DFT results

In3GaSb4 (space group C2) / DFT (r2SCAN) / density of states within about 0.4 eV of the Fermi level: 0.400 states/eV per atom
SrRh<sub>6</sub>As<sub>4</sub> (space group P-6m2, no. 187), substitutional Sn impurity at the As site (SnAs) (9-fold site), site fraction 1/12 / rev-vdW-DF2 / density of states within about 0.4 eV of the Fermi level: 0.507 states/eV per atom
Mg<sub>3</sub>Sc<sub>3</sub>Rh<sub>2</sub> (space group P-62m, no. 189), neutral Mg vacancy defect (VMg), supercell size: 24 atoms / DFT-PBEsol / density of states within about 0.4 eV of the Fermi level: 0.724 states/eV per atom
Hf<sub>4</sub>Cu<sub>4</sub>Ge<sub>2</sub>Si<sub>2</sub>BiSb<sub>3</sub> (space group Fmm2, no. 42) / DFT (LDA) / density of states within about 0.4 eV of the Fermi level: 0.267 states/eV per atom
Ni<sub>5</sub>AgIn<sub>9</sub> (space group P31m, no. 157) / hybrid DFT (HSE06) / density of states within about 0.4 eV of the Fermi level: 0.234 states/eV per atom
Ti6PtGe2 (space group P-62m), neutral Ti vacancy (13-fold site), 27-atom cell / DFT-PBEsol / density of states within about 0.4 eV of the Fermi level: 1.109 states/eV per atom
CaYNi<sub>2</sub>As<sub>2</sub> (space group P6<sub>3</sub>/mmc, no. 194), substitutional Zn impurity at the Ni site (ZnNi), site fraction 1/12 / DFT-PBEsol / density of states within about 0.4 eV of the Fermi level: 0.505 states/eV per atom
W<sub>4</sub>Ir<sub>3</sub>RhNi<sub>16</sub> (space group P-43m, no. 215) / SG4 / density of states within about 0.4 eV of the Fermi level: 1.056 states/eV per atom
beta′-Mg<sub>9</sub>Si<sub>5</sub> / mBEEF (remark: doubtful: the average over energy may be far from the value at the Fermi level itself, and can even change the other way) / density of states within about 0.4 eV of the Fermi level: 0.051 states/eV per atom
Mg<sub>2</sub>Au<sub>2</sub>Ag (space group P4/mbm, no. 127), substitutional Li impurity at the Ag site (LiAg), site fraction 1/8 / v2-sregTM / density of states within about 0.4 eV of the Fermi level: 0.308 states/eV per atom
ordered Sn<sub>0.4375</sub>Ge<sub>0.125</sub>Si<sub>0.4375</sub> (space group P2, no. 3) / hybrid DFT (HSE06) / density of states within about 0.4 eV of the Fermi level: 0.013 states/eV per atom
TiZrO (space group P3m1, no. 156) / BEEF-vdW / density of states within about 0.4 eV of the Fermi level: 0.440 states/eV per atom
NbIr<sub>7</sub> (space group Fm-3m, no. 225), neutral C interstitial (C<sub>i</sub>), supercell size: 32 atoms / hybrid DFT (HSE06) / density of states within about 0.4 eV of the Fermi level: 0.541 states/eV per atom
Ti2Ir2Au (space group P4/mbm) / DFT-PBEsol / density of states within about 0.4 eV of the Fermi level: 0.605 states/eV per atom
HfPt<sub>9</sub>Sn<sub>2</sub> (space group P4/mmm, no. 123), substitutional Au impurity at the Pt site (AuPt) (site 3 of 4), site fraction 1/36 / BEEF-vdW / density of states within about 0.4 eV of the Fermi level: 0.279 states/eV per atom
HfV3Al2C2 (space group P3m1), Ti substituting for V (site 3 of 3), 1 in 12 / DFT (r2SCAN) / density of states within about 0.4 eV of the Fermi level: 0.502 states/eV per atom